Simulation summary

DFT (r2SCAN) predicts that ScSe2 (C2/m) (at 300 K) has a median v<sub>g</sub> of heat-carrying phonons along the κ<sub>max</sub> direction of 1.8 km s⁻¹ and a median phonon scattering time for heat-carrying modes in the direction of best heat conduction of 11 ps. r²SCAN+rVV10 gives CrMoSe<sub>4</sub> (P-6m2, hexagonal) (evaluated at temperature T = 600 K) a median group velocity v<sub>g</sub> of the heat carriers in the most thermally resistive direction of 1.1 km s⁻¹ and a median τ<sub>ph</sub> (heat carriers, lowest-κ direction) of 37 ps. r²SCAN+U predicts that V<sub>2</sub>O<sub>3</sub>F (Imma, orthorhombic) (evaluated at temperature T = 300 K) has a median v<sub>g</sub> of heat-carrying phonons along the κ<sub>max</sub> direction of 3.7 km s⁻¹ and a median phonon scattering time for heat-carrying modes in the direction of best heat conduction of 6.9 ps. r²SCAN+U predicts that Ca<sub>3</sub>CoScO<sub>6</sub> (R-3c, rhombohedral) (evaluated at temperature T = 600 K) has a median group velocity v<sub>g</sub> of the heat carriers in the most thermally resistive direction of 3.1 km s⁻¹ and a median τ<sub>ph</sub> (heat carriers, lowest-κ direction) of 2.3 ps. DFT (r2SCAN) predicts that Ga5As3S3 (Pmm2) (at 600 K) has a median group velocity v<sub>g</sub> of the heat carriers in the most thermally resistive direction of 1.5 km s⁻¹ and a median τ<sub>ph</sub> (heat carriers, lowest-κ direction) of 30 ps. r²SCAN+rVV10 gives HfS3 (P21/m) (at 300 K) a median v<sub>g</sub> of heat-carrying phonons along the κ<sub>max</sub> direction of 2.5 km s⁻¹ and a median phonon scattering time for heat-carrying modes in the direction of best heat conduction of 31 ps. DFT (r2SCAN) gives ThNF (R-3m) (at 300 K) a median group velocity v<sub>g</sub> of the heat carriers in the most thermally resistive direction of 1.7 km s⁻¹ and a median τ<sub>ph</sub> (heat carriers, lowest-κ direction) of 26 ps. r²SCAN+U predicts that Ba<sub>2</sub>Zn<sub>2</sub>Ga<sub>2</sub>Cr<sub>7</sub>Sn<sub>2</sub>O<sub>22</sub> (P-3m1, trigonal) (evaluated at temperature T = 300 K) has a median group velocity v<sub>g</sub> of the heat carriers in the most thermally resistive direction of 2.2 km s⁻¹ and a median τ<sub>ph</sub> (heat carriers, lowest-κ direction) of 26 ps. DFT (r2SCAN) gives Ba<sub>3</sub>ScRhO<sub>6</sub> (R-3c, rhombohedral) (evaluated at temperature T = 600 K) a median v<sub>g</sub> of heat-carrying phonons along the κ<sub>max</sub> direction of 2.3 km s⁻¹ and a median phonon scattering time for heat-carrying modes in the direction of best heat conduction of 2.8 ps. r²SCAN+rVV10 predicts that Ba2Ca2BiPO (I4mm) (at 300 K) has a median group velocity v<sub>g</sub> of the heat carriers in the most thermally resistive direction of 1.7 km s⁻¹ and a median τ<sub>ph</sub> (heat carriers, lowest-κ direction) of 34 ps. DFT (r2SCAN) predicts that FeRh<sub>2</sub>Se<sub>4</sub> (C2/m, monoclinic) (evaluated at temperature T = 300 K) has a median group velocity v<sub>g</sub> of the heat carriers in the most thermally resistive direction of 1.2 km s⁻¹ and a median τ<sub>ph</sub> (heat carriers, lowest-κ direction) of 7.0 ps. r²SCAN+U gives NiCo(TeO<sub>3</sub>)<sub>2</sub> (C2, monoclinic) (evaluated at temperature T = 600 K) a median group velocity v<sub>g</sub> of the heat carriers in the most thermally resistive direction of 1.5 km s⁻¹ and a median τ<sub>ph</sub> (heat carriers, lowest-κ direction) of 3.5 ps. r²SCAN+rVV10 predicts that AsPO<sub>4</sub> (Pnma, orthorhombic) (evaluated at temperature T = 300 K) has a median v<sub>g</sub> of heat-carrying phonons along the κ<sub>max</sub> direction of 3.1 km s⁻¹ and a median phonon scattering time for heat-carrying modes in the direction of best heat conduction of 4.0 ps. DFT (r2SCAN) predicts that HoAsS (Pnma, orthorhombic) (evaluated at temperature T = 300 K) has a median v<sub>g</sub> of heat-carrying phonons along the κ<sub>max</sub> direction of 1.7 km s⁻¹ and a median phonon scattering time for heat-carrying modes in the direction of best heat conduction of 11 ps. r²SCAN+U predicts that CrSbO4 (Cmmm) (at 300 K) has a median group velocity v<sub>g</sub> of the heat carriers in the most thermally resistive direction of 2.8 km s⁻¹ and a median τ<sub>ph</sub> (heat carriers, lowest-κ direction) of 22 ps. r²SCAN+rVV10 gives In<sub>2</sub>Se<sub>3</sub> (Imm2, orthorhombic) (evaluated at temperature T = 300 K) a median v<sub>g</sub> of heat-carrying phonons along the κ<sub>max</sub> direction of 1.3 km s⁻¹ and a median phonon scattering time for heat-carrying modes in the direction of best heat conduction of 12 ps. DFT (r2SCAN) predicts that ZrGe<sub>2</sub> (Cmcm, orthorhombic) (evaluated at temperature T = 300 K) has a median v<sub>g</sub> of heat-carrying phonons along the κ<sub>max</sub> direction of 1.9 km s⁻¹ and a median phonon scattering time for heat-carrying modes in the direction of best heat conduction of 9.3 ps. DFT (r2SCAN) gives CaRh<sub>3</sub>B<sub>2</sub> (P6/mmm, hexagonal) (evaluated at temperature T = 300 K) a median group velocity v<sub>g</sub> of the heat carriers in the most thermally resistive direction of 2.0 km s⁻¹ and a median τ<sub>ph</sub> (heat carriers, lowest-κ direction) of 11 ps. r²SCAN+rVV10 gives YInBr6 (C2) (at 300 K) a median group velocity v<sub>g</sub> of the heat carriers in the most thermally resistive direction of 0.88 km s⁻¹ and a median τ<sub>ph</sub> (heat carriers, lowest-κ direction) of 13 ps. r²SCAN+rVV10 predicts that NaTbSe<sub>2</sub> (R-3m, rhombohedral) (evaluated at temperature T = 300 K) has a median group velocity v<sub>g</sub> of the heat carriers in the most thermally resistive direction of 1.1 km s⁻¹ and a median τ<sub>ph</sub> (heat carriers, lowest-κ direction) of 12 ps. DFT (r2SCAN) predicts that SrMgO<sub>2</sub> (Pnma, orthorhombic) (evaluated at temperature T = 300 K) has a median v<sub>g</sub> of heat-carrying phonons along the κ<sub>max</sub> direction of 2.5 km s⁻¹ and a median phonon scattering time for heat-carrying modes in the direction of best heat conduction of 3.8 ps. DFT (r2SCAN) predicts that YPS (Pnma) (at 600 K) has a median group velocity v<sub>g</sub> of the heat carriers in the most thermally resistive direction of 2.3 km s⁻¹ and a median τ<sub>ph</sub> (heat carriers, lowest-κ direction) of 5.8 ps. r²SCAN+rVV10 gives CeBiOS<sub>2</sub> (P4/nmm, tetragonal) (evaluated at temperature T = 300 K) a median group velocity v<sub>g</sub> of the heat carriers in the most thermally resistive direction of 1.1 km s⁻¹ and a median τ<sub>ph</sub> (heat carriers, lowest-κ direction) of 7.9 ps. DFT (r2SCAN) gives MgSiTeO6 (P-31c) (at 600 K) a median v<sub>g</sub> of heat-carrying phonons along the κ<sub>max</sub> direction of 3.7 km s⁻¹ and a median phonon scattering time for heat-carrying modes in the direction of best heat conduction of 4.3 ps. r²SCAN+rVV10 gives Y<sub>2</sub>C electride (evaluated at temperature T = 300 K) a median v<sub>g</sub> of heat-carrying phonons along the κ<sub>max</sub> direction of 2.4 km s⁻¹ and a median phonon scattering time for heat-carrying modes in the direction of best heat conduction of 16 ps. r²SCAN+rVV10 gives CuAsO<sub>4</sub> (C2/m, monoclinic) (evaluated at temperature T = 300 K) a median v<sub>g</sub> of heat-carrying phonons along the κ<sub>max</sub> direction of 4.7 km s⁻¹ and a median phonon scattering time for heat-carrying modes in the direction of best heat conduction of 11 ps. r²SCAN+rVV10 predicts that RhSF (P3m1) (at 300 K) has a median group velocity v<sub>g</sub> of the heat carriers in the most thermally resistive direction of 1.3 km s⁻¹ and a median τ<sub>ph</sub> (heat carriers, lowest-κ direction) of 43 ps. r²SCAN+rVV10 predicts that TaSb3S8 (R-3m) (at 300 K) has a median v<sub>g</sub> of heat-carrying phonons along the κ<sub>max</sub> direction of 2.5 km s⁻¹ and a median phonon scattering time for heat-carrying modes in the direction of best heat conduction of 16 ps. r²SCAN+rVV10 gives Ba<sub>2</sub>Bi<sub>2</sub>O<sub>2</sub>S<sub>3</sub> (C2/m, monoclinic) (evaluated at temperature T = 300 K) a median group velocity v<sub>g</sub> of the heat carriers in the most thermally resistive direction of 1.2 km s⁻¹ and a median τ<sub>ph</sub> (heat carriers, lowest-κ direction) of 15 ps. r²SCAN+rVV10 predicts that ordered W<sub>0.25</sub>Mo<sub>0.75</sub>SeS (P3m1, trigonal) (evaluated at temperature T = 300 K) has a median v<sub>g</sub> of heat-carrying phonons along the κ<sub>max</sub> direction of 2.8 km s⁻¹ and a median phonon scattering time for heat-carrying modes in the direction of best heat conduction of 34 ps. r²SCAN+rVV10 gives ordered W<sub>0.75</sub>Mo<sub>0.25</sub>Se<sub>0.5</sub>S<sub>1.5</sub> (P3m1, trigonal) (evaluated at temperature T = 300 K) a median v<sub>g</sub> of heat-carrying phonons along the κ<sub>max</sub> direction of 2.5 km s⁻¹ and a median phonon scattering time for heat-carrying modes in the direction of best heat conduction of 57 ps. DFT (r2SCAN) gives KNiIO<sub>6</sub> (P312, trigonal) (evaluated at temperature T = 300 K) a median group velocity v<sub>g</sub> of the heat carriers in the most thermally resistive direction of 1.7 km s⁻¹ and a median τ<sub>ph</sub> (heat carriers, lowest-κ direction) of 13 ps.